formula & space group & case & functional & distance between the W-Se neighbours that the load stretches most (at 12.5% tensile strain) [Å] & distance between the W-Se neighbours that the load stretches most (at 15% tensile strain) [Å] & distance between the W-Se neighbours that the load stretches most (at 17.5% tensile strain) [Å] & distance between the W-Se neighbours that the load stretches most (at 20% tensile strain) [Å] & distance between the W-Se neighbours that the load stretches most (at 22.5% tensile strain) [Å] & distance between the W-Se neighbours that the load stretches most (at 25% tensile strain) [Å] \\
\hline
WSe$_{2}$ (tungsten diselenide) & P6$_{3}$/mmc & 2H polytype, in tension along [10-10], other stresses relaxed & r²SCAN+rVV10 & 2.653 & 2.683 & 2.716 & 2.753 & 2.794 & 2.842 \\